Computed values

GGA-PBE predicts that A15 PtV3 has a ρ of 10.38 g/cm^3, a cohesive energy of the solid of 5.86 eV per atom and an electronic density of states at the Fermi level N(E_F) of 1.67 per eV per atom. r²SCAN+rVV10 gives hexagonal Mo2N3 (space group P-6m2) a ρ of 8.05 g/cm^3, an energy relative to the most stable decomposition products of 115 meV atom⁻¹, a cohesive energy of the solid of 5.75 eV per atom and an electronic density of states at the Fermi level N(E_F) of 0.32 per eV per atom. r²SCAN+rVV10 predicts that vacancy-ordered double perovskite PdK2Cl6 has a ρ of 2.96 g/cm^3, an energy relative to the most stable decomposition products of -117 meV atom⁻¹ and a cohesive energy of the solid of 3.04 eV per atom. r²SCAN+rVV10 predicts that spinel Al2MgS4 has a ρ of 2.62 g/cm^3, an energy relative to the most stable decomposition products of 17 meV atom⁻¹ and a cohesive energy of the solid of 4.48 eV per atom. r²SCAN+rVV10 predicts that Li3La2P3 (space group R-3m) has a ρ of 4.01 g/cm^3 and a cohesive energy of the solid of 4.32 eV per atom. r2SCAN meta-GGA gives BiUO (space group P4/nmm) a ρ of 11.93 g/cm^3, an energy relative to the most stable decomposition products of 92 meV atom⁻¹, a cohesive energy of the solid of 5.46 eV per atom and an electronic density of states at the Fermi level N(E_F) of 0.64 per eV per atom. r2SCAN meta-GGA predicts that monoclinic RhGaCl6 (space group C2/c) has a ρ of 3.47 g/cm^3, an energy relative to the most stable decomposition products of 15 meV atom⁻¹ and a cohesive energy of the solid of 3.07 eV per atom. r2SCAN meta-GGA gives orthorhombic Al4La (space group Imma) a ρ of 3.93 g/cm^3, an energy relative to the most stable decomposition products of 43 meV atom⁻¹, a cohesive energy of the solid of 4.00 eV per atom and an electronic density of states at the Fermi level N(E_F) of 0.30 per eV per atom. Experiment gives Al4La (rhombic) a density of 4.167 g/cm³ (X-ray density). r2SCAN meta-GGA predicts that tetragonal UAsS (space group P4/nmm) has a ρ of 8.91 g/cm^3, an energy relative to the most stable decomposition products of -113 meV atom⁻¹, a cohesive energy of the solid of 5.25 eV per atom and an electronic density of states at the Fermi level N(E_F) of 0.53 per eV per atom. In the lab, it shows a density of 9.326 g/cm³ (PbFCl type, X-ray diffraction). r2SCAN meta-GGA predicts that hexagonal ZnPt2Si (space group P63/mmc) has a ρ of 13.05 g/cm^3, a cohesive energy of the solid of 4.95 eV per atom and an electronic density of states at the Fermi level N(E_F) of 0.228 per eV per atom. r2SCAN meta-GGA gives trigonal Ac2TeO6 (space group P321) a ρ of 7.97 g/cm^3, an energy relative to the most stable decomposition products of 23 meV atom⁻¹ and a cohesive energy of the solid of 5.64 eV per atom. vdW-DF-cx predicts that trigonal AlLaI (space group P-3m1) has a ρ of 4.94 g/cm^3, an energy relative to the most stable decomposition products of 11 meV atom⁻¹ and an electronic density of states at the Fermi level N(E_F) of 0.57 per eV per atom. r2SCAN meta-GGA predicts that LuCu2InO4 (space group Pnnm) has a ρ of 7.07 g/cm^3, an energy relative to the most stable decomposition products of 46 meV atom⁻¹ and a cohesive energy of the solid of 5.17 eV per atom. r²SCAN+rVV10 predicts that monoclinic CuTlO (space group C2/m) has a ρ of 8.06 g/cm^3, an energy relative to the most stable decomposition products of 77 meV atom⁻¹ and a cohesive energy of the solid of 3.64 eV per atom. r2SCAN meta-GGA predicts that tetragonal PdCaF4 (space group I4/mcm) has a ρ of 4.59 g/cm^3, an energy relative to the most stable decomposition products of 7 meV atom⁻¹ and a cohesive energy of the solid of 4.44 eV per atom. Measurements on it find a density of 4.59 g/cm³ (KBrF4 type, pycnometry). GGA-PBE gives trigonal Th2CaN3 (space group P-3m1) a ρ of 8.86 g/cm^3, a cohesive energy of the solid of 6.48 eV per atom and an electronic density of states at the Fermi level N(E_F) of 0.28 per eV per atom. r2SCAN meta-GGA gives B2 IrZr a ρ of 13.18 g/cm^3, an energy relative to the most stable decomposition products of 129 meV atom⁻¹, a cohesive energy of the solid of 7.25 eV per atom and an electronic density of states at the Fermi level N(E_F) of 0.86 per eV per atom. GGA-PBE predicts that tetragonal RuMo3Ba2P4 (space group P42/mcm) has a ρ of 6.25 g/cm^3, a cohesive energy of the solid of 5.03 eV per atom and an electronic density of states at the Fermi level N(E_F) of 0.72 per eV per atom. r2SCAN meta-GGA predicts that tetragonal SnNi2Lu5 (space group I4/mcm) has a ρ of 10.21 g/cm^3, an energy relative to the most stable decomposition products of 24 meV atom⁻¹, a cohesive energy of the solid of 4.75 eV per atom and an electronic density of states at the Fermi level N(E_F) of 0.77 per eV per atom. r2SCAN meta-GGA gives tetragonal AlLaN2 (space group I-42d) a ρ of 5.71 g/cm^3, an energy relative to the most stable decomposition products of 170 meV atom⁻¹ and a cohesive energy of the solid of 5.70 eV per atom. r2SCAN meta-GGA gives monoclinic Cu12La7Sr5O36 (space group C2) a ρ of 6.74 g/cm^3, an energy relative to the most stable decomposition products of 34 meV atom⁻¹ and a cohesive energy of the solid of 5.08 eV per atom. GGA-PBE predicts that hexagonal Pt2K (space group P6/mmm) has a ρ of 8.62 g/cm^3, a cohesive energy of the solid of 3.88 eV per atom and an electronic density of states at the Fermi level N(E_F) of 1.35 per eV per atom. r2SCAN meta-GGA predicts that tetragonal AlReSi (space group I4mm) has a ρ of 9.92 g/cm^3, an energy relative to the most stable decomposition products of 14 meV atom⁻¹ and a cohesive energy of the solid of 5.78 eV per atom. r2SCAN meta-GGA gives monoclinic Ni2Ho2Sm (space group C2/m) a ρ of 8.87 g/cm^3, an energy relative to the most stable decomposition products of 14 meV atom⁻¹ and an electronic density of states at the Fermi level N(E_F) of 0.76 per eV per atom. r²SCAN+rVV10 gives tetragonal Ir2CsSb2 (space group I4/mmm) a ρ of 9.26 g/cm^3, an energy relative to the most stable decomposition products of 9 meV atom⁻¹, a cohesive energy of the solid of 4.68 eV per atom and an electronic density of states at the Fermi level N(E_F) of 0.29 per eV per atom. r2SCAN meta-GGA predicts that tetragonal Ga4V2Zr (space group I4/mmm) has a ρ of 7.21 g/cm^3, an energy relative to the most stable decomposition products of -51 meV atom⁻¹, a cohesive energy of the solid of 4.27 eV per atom and an electronic density of states at the Fermi level N(E_F) of 0.17 per eV per atom. r2SCAN meta-GGA gives tetragonal Ru2DyLaSi2 (space group P4/nmm) a ρ of 7.56 g/cm^3, an energy relative to the most stable decomposition products of -1 meV atom⁻¹ and an electronic density of states at the Fermi level N(E_F) of 0.59 per eV per atom. GGA-PBE gives hexagonal RhScAs (space group P-62m) a ρ of 7.43 g/cm^3, an energy relative to the most stable decomposition products of -117 meV atom⁻¹, a cohesive energy of the solid of 5.38 eV per atom and an electronic density of states at the Fermi level N(E_F) of 0.83 per eV per atom. r2SCAN meta-GGA predicts that hexagonal PtLuP (space group P-6m2) has a ρ of 12.22 g/cm^3, an energy relative to the most stable decomposition products of -23 meV atom⁻¹, a cohesive energy of the solid of 5.88 eV per atom and an electronic density of states at the Fermi level N(E_F) of 0.32 per eV per atom. r2SCAN meta-GGA predicts that monoclinic SnKRbO3 (space group C2/c) has a ρ of 4.32 g/cm^3, an energy relative to the most stable decomposition products of -3 meV atom⁻¹ and a cohesive energy of the solid of 3.98 eV per atom. r2SCAN meta-GGA predicts that Pr3FeAl3Si2 (space group P-62m) has a ρ of 5.35 g/cm^3 and an electronic density of states at the Fermi level N(E_F) of 0.259 per eV per atom. r2SCAN meta-GGA predicts that TiGeAs (space group P4/nmm) has a ρ of 6.52 g/cm^3, an energy relative to the most stable decomposition products of 129 meV atom⁻¹, a cohesive energy of the solid of 4.39 eV per atom and an electronic density of states at the Fermi level N(E_F) of 0.35 per eV per atom.